{"compound": "C4H4N8O2", "space_group": "P21/c", "system": "+1.2% uniaxial strain along [001]", "method": "rVV10", "mean electron mass [m_e]": 4.94}
{"compound": "HfW2", "space_group": "P63/mmc", "method": "HSE06", "bulk modulus [GPa]": 236}